Simulation summary

| Formula | Symmetry | Functional | Energy of formation [eV per atom] |
|---|---|---|---|
| AgBr₅Pb₂ | C2/c, monoclinic | PBEsol | -0.88 |